With HSE06, we obtain for Zn₂Pb₂S₃Te (Pm, monoclinic) (on the lattice of Pb2Cd2S3Te) a lowest q = 0 optical phonon frequency ν_opt (minus sign if imaginary) of 33.63 cm^-1.
Calculations on RbKAu2SeS (Amm2) (+1% biaxial strain in the (001) plane) with r2SCAN yield a lowest q = 0 optical phonon frequency ν_opt (minus sign if imaginary) of 24.82 cm^-1, an average high-frequency dielectric constant of 4.298 and an orientationally averaged refractive index in the long-wavelength limit of 2.073.
With r2SCAN, we obtain for Cd₄SSe₃ (Pm, monoclinic) (-1.6% biaxial strain in the (001) plane) a lowest q = 0 optical phonon frequency ν_opt (minus sign if imaginary) of 31.21 cm^-1.
Calculations on Ni₄PtNb (F-43m, cubic) with PET-OMat-S (machine-learned potential) yield a lowest q = 0 optical phonon frequency ν_opt (minus sign if imaginary) of 110.2 cm^-1.